DFT results

Q: What does r2SCAN give for a Zn_{Pd} center (site 4 of 4) in Sn₂GaPd₉ (P4/mmm) (with 2.78% zinc)?
A: The mean density of states in a window of roughly ±0.4 eV centred on EF is 0.410 states/eV per atom.

Task: estimate the PBEsol result for La₂OS₂ (010) (Cmc2₁) (film 7.6 angstroms in thickness).
Answer: calculated band-gap energy 2.0 eV

Task: estimate the HSE06 result for a neutral As_{Se} center in Y₈As₄PSe₃ (R3̄m) (32-atom simulation cell, with respect to the elemental phases) (remark: doubtful: it includes the strain energy of another functional's geometry).
Answer: energy of formation 0.5 eV

Task: estimate the HSE06 result for the (11-20) surface of Fe2CoNi (R3m) (4.9 Å film) (remark: doubtful: the cells may differ in a second way, such as a distortion that only some of them made, so their differences needn't come from the stated change).
Answer: mean density of states in a window of roughly ±0.2 eV centred on EF 0.247 states/eV per atom and spin polarization around the Fermi energy -10.23 %

Task: estimate the PET-MAD-S 1.6 (machine-learned potential) result for a neutral C_{N} center (next to 6 Ti) in Ti₃HfC₂N₂ (P4/mmm) (32-atom simulation cell, with respect to the elemental phases).
Answer: energy of formation 1.6 eV

Task: estimate the HSE06 result for a Se_{Cd} center in CdCu₂GeTe₄ (I4̄2m) (on 1 of 4 sublattice sites).
Answer: calculated widest DOS gap near the Fermi level EF 0.800 eV and calculated energy gap between occupied and unoccupied states 0.800 eV

Q: What does r2SCAN+rVV10 give for the (100) surface of VCr7 (I4/mmm) (6.0 Å film)?
A: The surface energy is 3.9 J/m2.

Q: What does mBEEF give for Ni₅PdTe₄Se₄ (Imm2)?
A: The mean density of states in a window of roughly ±0.4 eV centred on EF is 0.574 states/eV per atom.

Q: What does LDA give for a 2D form of TaInOBr₄ (C2) (thickness of 4 layers)?
A: The valence band maximum below the vacuum level is 6.3 eV.

Q: What does PBEsol give for AlGaSe₃ (112̄0) (R3c) (film 9.7 angstroms in thickness) (remark: doubtful: the cells may differ in a second way, such as a distortion that only some of them made, so their differences needn't come from the stated change)?
A: The CBM depth below vacuum is 4.4 eV.

Q: What does r2SCAN give for Cl substituting for O in PuO2 (Fm-3m) (1 in 16) (remark: doubtful)?
A: The mean density of states in a window of roughly ±0.4 eV centred on EF is 0.643 states/eV per atom and the spin polarization around the Fermi energy is 100 %.

Q: What does MACE-MPA-0 (machine-learned potential) give for Ti₄W₂VNbC₈ (C2/m)?
A: The cell volume per atom is 10 Å3/atom.

Q: What does mBEEF give for the (100) surface of SrAuGa2Sn (Imm2) (8.7 Å film) (remark: doubtful: it includes the strain energy of another functional's geometry)?
A: The surface energy is 0.8 J/m2.

Task: estimate the MACE-MPA-0 (machine-learned potential) result for Nb₂CN (100) (Imm2) (film 8.9 angstroms in thickness).
Answer: surface energy 2.1 J/m2

Q: What does r2SCAN give for RhZrMg (100) (P4/nmm) (film 9.7 angstroms in thickness)?
A: The mean density of states in a window of roughly ±0.2 eV centred on EF is 0.585 states/eV per atom.

Q: What does MS-B86bl give for In₂SbTe (110) (P4/mmm) (film 9.1 angstroms in thickness) (remark: doubtful)?
A: The electron work function is 4.2 eV.

Q: What does HSE03 give for Al₃Ag₃Co₂ (010) (Cm) (film 5.7 angstroms in thickness) (remark: doubtful)?
A: The electron work function is 4.2 eV.

Task: estimate the HSE12s+SOC result for the (101̄0) surface plane of ReO₃ (rhenium trioxide) (P6/mmm) (film 6.2 angstroms in thickness).
Answer: mean density of states in a window of roughly ±0.2 eV centred on EF 0.164 states/eV per atom

Task: estimate the r2SCAN result for SnFeMnTa (110) (F4̄3m) (film 12.9 angstroms in thickness).
Answer: total magnetic moment per atom 1.2 μ_B/atom

Q: What does HSE06 give for the (100) surface of HfGe2 (Cmcm) (7.6 Å film) (remark: doubtful: it includes the strain energy of another functional's geometry)?
A: The surface energy is 1.7 J/m2.

Task: estimate the HSE06 result for Ga₄Se₃Te₃ (010) (Cm) (film 6.1 angstroms in thickness).
Answer: mean nearest-neighbour distance 2.401 Å, separation of the film's two opposite outermost atomic planes 6.286 Å and separation of the closest pair of atoms 2.312 Å

Task: estimate the PBEsol result for a neutral Zr_{Ir} center (4-fold site) in PtIr₃Zr₂Si₄ (P4̄m2) (simulation box of 40 atoms).
Answer: mean density of states in a window of roughly ±0.4 eV centred on EF 0.373 states/eV per atom

Q: What does HSE06 give for a Li_{Mg} center in Bi₂Mg₂NaRb (P4mm) (on 1 of 8 sublattice sites)?
A: The calculated widest DOS gap near the Fermi level EF is 0.472 eV and the calculated energy gap between occupied and unoccupied states is 0.000 eV.

Q: What does r2SCAN give for Nb2Ni2GeSi (P4mm)?
A: The a is 3.586 Å and the c-axis lattice parameter is 6.472 Å.

Task: estimate the r2SCAN+SOC result for a neutral Cᵢ center in Zn₂RhTi₃ (P4mm) (24-atom simulation cell, with respect to the elemental phases) (remark: doubtful: it includes the strain energy of another functional's geometry).
Answer: energy of formation -0.2 eV

Q: What does r2SCAN give for a neutral V_{Cu} center in Al₂CuPt₃ (P4/mmm) (24-atom simulation cell, with respect to the elemental phases)?
A: The energy of formation is 0.8 eV.

Q: What does HSE06 give for the (110) surface of Rb2PdH2 (I4/mmm) (9.0 Å film)?
A: The calculated minimum vertical band gap is 2.155 eV.

Q: What does HSE06+D3(BJ) give for a Sb_{W} center in MoW₂NbS₈ (Imm2) (on 1 of 4 sublattice sites) (remark: doubtful: it includes the strain energy of another functional's geometry)?
A: The ΔE_sub is 5.5 eV.

Q: What does r2SCAN give for SrLaNiO4 (Cmcm)?
A: The mean density of states in a window of roughly ±0.4 eV centred on EF is 0.161 states/eV per atom.

Task: estimate the r2SCAN result for a neutral Csᵢ center in MnAuCs₂Br₆ (I4/mmm) (simulation box of 30 atoms).
Answer: maximum host-atom displacement 0.693 Å

Experiment gives HgO (Pnma) a band gap of 1.9 eV (montroydite).
Q: What does rev-vdW-DF2 give for montroydite (mercury oxide)?
A: The calculated widest DOS gap near the Fermi level EF is 1.249 eV and the calculated energy gap between occupied and unoccupied states is 1.249 eV.

Task: estimate the r2SCAN result for a neutral V_{Zr} center in GaZnZr₄ (P4/mcc) (simulation box of 24 atoms).
Answer: average outward breathing displacement of the defect's nearest neighbours -0.047 Å and maximum host-atom displacement 0.976 Å